| formula | system | functional | remark | thermochemical threshold at 0 K [eV] |
|---|---|---|---|---|
| B(OH)2⁺ formation from gas-phase BCl(OH)2 (e⁻ + BCl(OH)2 → B(OH)2⁺ + Cl + 2e⁻) | - | r2SCAN-D4//ωB97X-D3(BJ) | not checked against measurements | 12.02 |
| the gas-phase ion-pair formation e⁻ + SiCl3(NMe2) → SiCl3⁻ + NMe2⁺ + e⁻ | - | PBE0-D3(BJ)//ωB97X-D3(BJ) | not checked against measurements; a ground state's spin is unsure; the ion is taken intact, though it has a lower isomer | 9.83 |
| the gas-phase dissociative electron attachment e⁻ + TiEt → Ti + C2H5⁻ | - | PBE0-D3(BJ)//ωB97X-D3(BJ) | not checked against measurements; a ground state's spin is unsure | 2.59 |
| the gas-phase dissociative electron attachment e⁻ + GaOCl → GaO⁻ + Cl | - | r2SCAN-D4//ωB97X-D3(BJ) | not checked against measurements | 1.25 |
| gas-phase ion-pair formation e⁻ + AlPhCl2 → AlPhCl⁺ + Cl⁻ + e⁻ | - | ωB97M-V//ωB97X-D3(BJ) | not checked against measurements | 8.31 |
| gas-phase dissociative electron attachment e⁻ + AlMe(OH)2 → Al(OH)2⁻ + CH3 | - | CCSD(T)//ωB97X-D3(BJ) | not checked against measurements | 2.13 |
| gas-phase dissociative ionization e⁻ + Ru(dmae) → Ru + dmae⁺ (rearranged) + 2 e⁻ | dmae: 2-dimethylaminoethoxo | ωB97M-V//ωB97X-D3(BJ) | not checked against measurements; a ground state's spin is unsure; an atom's spin-orbit lowering may be too small | 8.23 |
| the gas-phase dissociative electron attachment e⁻ + AlH2(NCO) → AlH2 + NCO⁻ | - | ωB97M-V//ωB97X-D3(BJ) | not checked against measurements | 1.90 |
| gas-phase dissociative electron attachment e⁻ + MoO2(Me-amd) → MoO(Me-amd)⁻ + O | Me-amd: N,N'-dimethylacetamidinato | ωB97M-V//ωB97X-D3(BJ) | not checked against measurements; a ground state's spin is unsure | 6.41 |
| dissociative electron attachment to gas-phase NiI(NH2) yielding Ni(NH2)⁻ + I | - | r2SCAN-D4//ωB97X-D3(BJ) | not checked against measurements; a ground state's spin is unsure | 2.40 |
| the gas-phase ion-pair formation e⁻ + GaH(NH3) → GaH⁻ + NH3⁺ + e⁻ | - | B2GP-PLYP-D3(BJ)//ωB97X-D3(BJ) | not checked against measurements | 10.38 |
| gas-phase dissociative electron attachment e⁻ + BMe2(OSiH3) → BMe(OSiH3)⁻ (rearranged) + CH3 | - | PBE0-D3(BJ)//ωB97X-D3(BJ) | not checked against measurements | 2.42 |
| electron-induced ion-pair dissociation of gaseous Ir(SiH3)(CO)3 into CO⁺ and Ir(SiH3)(CO)2⁻ | - | B2GP-PLYP-D3(BJ)//ωB97X-D3(BJ) | not checked against measurements | 13.93 |
| the gas-phase dissociative electron attachment e⁻ + BiMe3 → BiMe2 + CH3⁻ | - | r2SCAN-D4//ωB97X-D3(BJ) | not checked against measurements | 2.11 |
| gas-phase ion-pair formation e⁻ + SnF4(PMe3) → SnF4⁻ + PMe3⁺ + e⁻ | - | r2SCAN-D4//ωB97X-D3(BJ) | not checked against measurements | 6.49 |
| gas-phase electron-impact dissociative ionization SiH2FI + e⁻ → H⁺ + SiHFI + 2e⁻ | - | CCSD(T)//ωB97X-D3(BJ) | not checked against measurements | 17.50 |
| CBr2⁺ formation from gas-phase CHBr2 (e⁻ + CHBr2 → CBr2⁺ + H + 2e⁻) | - | r2SCAN-D4//ωB97X-D3(BJ) | not checked against measurements | 12.37 |
| the gas-phase dissociative ionization e⁻ + C2H5Br → CH2BrCH2⁺ (rearranged) + H + 2 e⁻ | parent molecule: bromoethane | r2SCAN-D4//ωB97X-D3(BJ) | - | 11.75 |
| gas-phase dissociative ionization e⁻ + SnF4(SMe2) → SnF3(SMe2) + F⁺ + 2 e⁻ | - | ωB97M-V//ωB97X-D3(BJ) | not checked against measurements | 22.10 |
| reaction SnF2(OH)(g) + e⁻ → SnF(OH)(g) + F⁻(g) | - | ωB97M-V//ωB97X-D3(BJ) | not checked against measurements | -0.65 |
| electron-induced ion-pair dissociation of gaseous MnH(CO) into CO⁺ and MnH⁻ | - | B2GP-PLYP-D3(BJ)//ωB97X-D3(BJ) | not checked against measurements; spin-contaminated | 13.77 |
| the gas-phase dissociative electron attachment e⁻ + C3H6 → C2H3⁻ + CH3 | parent molecule: propene | ωB97M-V//ωB97X-D3(BJ) | not checked against measurements | 3.63 |
| gas-phase dissociative ionization e⁻ + TaCl5(PMe3) → TaCl4(PMe3) + Cl⁺ + 2 e⁻ | - | PBE0-D3(BJ)//ωB97X-D3(BJ) | not checked against measurements | 16.67 |
| dissociation of gas-phase GeF4(NH3) on electron capture into neutral F and a loose fragment complex of overall formula GeF3(NH3)⁻ | - | B2GP-PLYP-D3(BJ)//ωB97X-D3(BJ) | not checked against measurements | 1.93 |